Simulation summary

With HSE06 (relaxed in HSE06), we obtain for F interstitial in low-density amorphous InGaZnO4 (4.75 g/cm³) (E_F at the CBM, referenced to ½F2) (remark: a learned potential made the glass; not checked against measurements) a formation energy spread (1σ) over sites at charge -1 of 0.23 eV.